r2SCAN+rVV10 run on amorphous HfO2 with 6.7 OH/nm², full inhibitor layer of 1-octanethiol (bound by OctSH + OH* → C8H17S* + H2O), 1.19 nm² cell, 4.2 molecules per nm² (remark: one patch of a glass that a learned potential made; the full layer is unfavourable at 200 °C and 100 Pa) finished: mean length of the S-Hf bonds to the surface = 2.61 Å, mean Bader charge of a molecule's largest adsorbed fragment = -0.59 e, change in the cell's dipole moment from the uninhibited surface (positive if its positive end points outward) = -0.46 e Å